Computed values

According to RPBE ΔSCF on r2SCAN+rVV10 geometries, a C atom (bonded to 2 H and 2 C; one of 2 alike) of intact adsorbed Ru(EtCp)2 on bare (111)-oriented palladium surface (coverage 0.95 per nm²) (remark: its lab check passed, but had no case like this; partly dissociated, with a bond stretched by over 18%) has a core-level C 1s binding energy (from the Fermi level, calibrated to one measured line) of 284.55 eV.

At the PBEsol on r2SCAN geometries level, a single interstitial Co atom in a-Si4O5N2 (charge +1, Fermi level at mid-gap, mean over cells' lowest sites) (remark: not checked against measurements; a learned potential made the glass) shows a solution energy (against bulk Co) of 2.70 eV and a solution energy (against a free Co atom) of -3.12 eV.

According to optB88-vdW//rev-vdW-DF2, the reaction AlH2(N(CH3)2)* → AlH2* + N(CH3)2* on Al/Cu-terminated η2-CuAl(001) (axes b < c < a) (remark: the same calculation in rev-vdW-DF2 missed its lab check) has an activation barrier from the adsorbed reactant of 1.06 eV and an energy of the transition state relative to the gas-phase reactant of -1.57 eV.

According to optB88-vdW on rev-vdW-DF2 geometries, an ordered monolayer of the carboxylic acid C12H24O3 (R-COOH → RCOO* + ½ H2, R = 11-hydroxyundecyl) on bare (111)-oriented nickel surface (3.85 molecules per nm², 1 per cell) (remark: not checked against measurements; noisy by about 0.05 eV) has a work function of the uncoated surface of 5.39 eV.

According to r2SCAN+rVV10 on rescaled rev-vdW-DF2 geometries, the Zr_Si defect 4.2 Å beneath the Si-terminated MnP-type RhSi(011) surface (axes b < a < c) (remark: the same calculation in rev-vdW-DF2 missed its lab check on pure metals; a whole plane shifted sideways, so it may depend on the slab's size) has a substitution energy (Zr taken from solid Zr, Si returned to solid Si) of 1.43 eV.

At the r2SCAN with semicore states level, an In atom (bonded to 5 O at 2.11 to 2.19 Å) in amorphous In-Zn oxide (In:Zn = 2:1) (defect-free, quenched sample 8) (remark: such values missed their lab check, which had only other elements; a learned potential made the glass; the sign means little, as η is near 1) shows a quadrupole coupling C_Q of ¹¹⁵In of 77 MHz.

According to r2SCAN, Be incorporated on the Ga sublattice next to a vacant N site in GaN (gallium(III) nitride) (charge +2) has a Bader charge of N (mean over 3 atoms 2.2 Å from the defect's centre) of -1.79 e, a Bader charge of Ga (mean over 3 atoms 3.0 Å from the defect's centre, the lower in value of 2 sorts there) of 1.50 e, a Bader charge of Ga (one atom 3.0 Å from the defect's centre, the higher in value of 2 sorts there) of 1.63 e, a Bader charge of Ga (mean over 4 atoms 3.2 Å from the defect's centre) of 1.62 e, a Bader charge of N (mean over 3 atoms 3.4 Å from the defect's centre) of -1.59 e and a Bader charge of Ga (mean over 2 atoms 3.6 Å from the defect's centre) of 1.61 e.

At the r2SCAN level, Nb-doped MgZnO2 (Pmc2₁), 6.25% Nb_Zn, 1.3×10²¹ cm⁻³ (ordered alloy, periodic array of neutral dopants, at the undoped r2SCAN lattice, no spin-orbit coupling) (remark: not checked against measurements) shows a calculated band gap of the undoped host of 2.658 eV.

According to HISS, Al incorporated on the Ga sublattice next to interstitial F in InGaZnO4 (IGZO) (P2/m, No. 10) (with its cations ordered, net spin 1 μB at charge 0 and 0 μB at charge -1) (remark: the carrier changes its orbital on the way; from an extrapolated curve; such barriers missed their lab check, and real ones can be far lower) has a classical capture barrier from the configuration-coordinate curves (hole capture at charge -1) of 0.00 eV.

According to HSE06 band edges on the r2SCAN+rVV10 line-up, the short-circuited Ru(0001)/Pca2_1-Hf0.5Zr0.5O2(111)/Ru(0001) heterostructure (6 cation planes thick, ordered alloy, hcp Ru strained to fit the film, abrupt single-domain model, polarization counted from cubic fluorite, with Sc in place of all the outermost cations and 1/2 O removed for each outermost cation at its top interface, polarized away from the top interface) (remark: this method missed its lab check) has an electron barrier (interface that the polarization points away from) of 2.60 eV, an electron barrier (interface that the polarization points toward) of 2.41 eV, a hole barrier (interface that the polarization points away from) of 3.11 eV and a hole barrier (interface that the polarization points toward) of 3.30 eV.

At the RPBE//rev-vdW-DF2 level, the CH3CH2I* → C2H5* + I* step on the (111) facet of Rh precovered with 1.3 hfac per nm² (1.57 nm² cell, hfac: hexafluoroacetylacetonate) (remark: the clean surface's cell may differ in width; further bonds break past the saddle) shows an energy of the transition state less that on the clean surface, both relative to the gas of -0.32 eV.

According to ωB97M-V/SMD//B3LYP-D4, the oxalic-acid wet-etch step that breaks the Zn-O bond of Zn(OH)(H2O)2-OGa(OH)2(H2O) in water (cluster model of an IGZO- or ITO-type oxide of In, Ga, Zn or Sn) (3 further explicit waters, etchant at 1 mol/L, a path on which the metal first binds the new group) (remark: this method missed its lab check; includes the metal's uptake of water; the metal may hold too few waters; forms with a further bridge, which can be much lower, were left out) has a Gibbs energy of the reactant complex relative to the separated reactants (25 °C) of -67.0 kJ/mol, a Gibbs energy of the first intermediate relative to the separated reactants (with the bond whole and a new group other than water on the metal, 25 °C) of -72.6 kJ/mol, a Gibbs energy of the second transition state relative to the separated reactants (Zn-O forms, 25 °C) of -51.1 kJ/mol, a Gibbs energy of the second intermediate relative to the separated reactants (with the bond whole and a new group other than water on the metal, 25 °C) of -75.1 kJ/mol and a Gibbs energy of the third transition state relative to the separated reactants (Zn-O breaks, 25 °C) of -47.3 kJ/mol.

According to PBEsol ΔSCF on r2SCAN geometries, Ga at a substitutional site next to interstitial F in Ge (germanium) (at the measured lattice, charge 0, atom: F with 1 Ge at 1.86 Å and 1 Ga at 1.93 Å, part of the defect) (remark: such values missed their lab check, which had only other elements; one k-point can split like atoms by about 0.3 eV) has a core-level F 1s binding-energy shift (relative to interstitial F at charge -1) of 3.04 eV.

At the r2SCAN level, a Ga atom (bonded to 4 O; 3.85 Å from the defect) at an O vacancy holding two H (charge +2; as one H on metal and a hydroxyl; the missing O was bonded to 2 Ga and 1 Zn; nearest metals Ga at 1.7 Å, Ga at 1.9 Å, Zn at 2.3 Å, Zn at 2.7 Å and Ga at 3.4 Å) in amorphous Ga-Zn oxide (Ga:Zn = 1:1) (remark: not checked against measurements; a learned potential made the glass; without the cell's charged background, about 0.2 eV higher per unit of positive charge; with the core hole its sign may differ) shows an initial-state Ga 1s binding-energy shift (relative to its element's mean in the defect-free film) of -0.11 eV and an initial-state Ga 1s binding-energy shift (relative to the same atom without the defect) of 0.15 eV.

According to HSE06, interstitial B in ordered Ga0.5Al0.5Sb (P-4m2, No. 115) (an ordered alloy) (remark: a lower state may be missing; a further charge may be stable; this method missed its lab check) has a lowest stable charge of -1 e.

According to r2SCAN on HSE06 geometries, Sc incorporated on the Zr sublattice next to Ti incorporated on the Zr sublattice in m-zirconium dioxide (charge 0, spin 1/2, about C1 symmetry, nucleus: O with 2 Zr at 2.05 to 2.07 Å and 1 Sc at 2.12 Å, 2.69 Å from the atom with the most spin) (remark: a lower, rearranged state exists; in a test radical the isotropic part was over 25% off the all-electron value) has an isotropic ¹⁷O hyperfine coupling a of -13.2 MHz and an axial ¹⁷O hyperfine coupling b (A∥ = a + 2b) of -13.2 MHz.